{"compound": "IrCo4Ni3", "space_group": "P3m1", "method": "DFT (PBEsol)", "DOS near E_F (about ±0.2 eV) [states/eV per atom]": 1.222, "spin polarization around the Fermi energy [%]": -48.02, "arithmetic mean of the Voigt and Reuss shear moduli [GPa]": 116.9, "E_VRH [GPa]": 303.1, "stiffness matrix element C11 [GPa]": 429.4, "stiffness matrix element C12 [GPa]": 191.5}
{"compound": "CaRuCuSi2", "space_group": "I-4m2, #119", "system": "(001) plane strained biaxially by -1%", "method": "WC+SOC", "DOS near E_F (about ±0.2 eV) [states/eV per atom]": 0.546}
{"compound": "V4ZnC2As", "space_group": "P-6m2, #187", "system": "-1.5% [11-20] uniaxial strain", "method": "r2SCAN+D3(BJ)-ATM", "DOS near E_F (about ±0.2 eV) [states/eV per atom]": 0.505, "energy relative to the unstrained structure [meV atom⁻¹]": 2.388, "uniaxial stress (tension positive) [GPa]": -4.484}
{"compound": "Pb3Ge3Si2", "space_group": "R3m, #160", "method": "revTPSS", "DOS near E_F (about ±0.2 eV) [states/eV per atom]": 0.296}